Crystal; Symmetry; Functional; Volume [Å³ per atom]
ordered Ta0.5Nb0.5B2; P6/mmm, No. 191; PET-OMat-S (machine-learned potential); 9
Cu2CoAl4; P4/mmm; HISS; 14